Computed values

- silver scandium vanadium oxide (AgScV$_{2}$O$_{7}$) (space group C2): r²SCAN frequency of the strongest Raman-active phonon 434 cm⁻¹, integrated intensity of the strongest Raman line as a percentage of the total 16, scattering efficiency of the most intense Raman band 460 ×10⁻⁹ per cm per sr, total Raman scattering efficiency S 2900 ×10⁻⁹ per cm per sr, average ion-clamped dielectric constant 4.59
- BeCu$_{2}$GeS$_{4}$ (space group I$\bar{4}$2m): r²SCAN sum of the elastic compliance constants s$_{11}$ and s$_{12}$ at 0 K 8.51 1/TPa, S$_{13}$ at 0 K -4.51 1/TPa, S$_{33}$ at 0 K 12.7 1/TPa
- iron indium tin oxide (Fe$_{2}$InSnO$_{6}$) (space group P1): r2SCAN+U (remark: without LO-TO splitting) ω$_{max}$(Γ) 649 cm⁻¹
- scandium sulfide (Sc$_{3}$S$_{2}$) (space group R$\bar{3}$m): r²SCAN Sc root mean square displacement (1D RMSD) at 0 K 0.048 Å, S root mean square displacement (1D RMSD) at 0 K 0.047 Å
- thallium tantalum selenide (Tl$_{3}$TaSe$_{4}$) (space group I$\bar{4}$3m): HSE electronic contribution to the dielectric constant 7.09, n 2.66, birefringence 0.000, electronic zero-frequency reflectivity R(0) 0.206, clamped-ion polarisability 39.0 Å³ per formula unit
- olivine-type LuNaSiO$_{4}$, at a temperature of 300 K: r²SCAN frequency ω at which the normalized cumulative κ$_{L}$ reaches 50% 58 cm⁻¹, frequency ω at which the normalized cumulative κ$_{L}$ reaches 90% 143 cm⁻¹
- GeSi3O8 (space group P3221): r²SCAN temperature derivative of the valence band maximum energy at 300 K without thermal expansion 0.48 meV/K, zero-point shift ΔE$_{VBM}$ without lattice expansion 456 meV, valence band edge shift at 300 K (fixed lattice) 542 meV
- NiGa2Se4 (space group P-3m1), at 600 K: r2SCAN+rVV10 frequency at 50% cumulative lattice thermal conductivity for 100 nm grains 66 cm⁻¹, frequency at 90% cumulative lattice thermal conductivity for 100 nm grains 113 cm⁻¹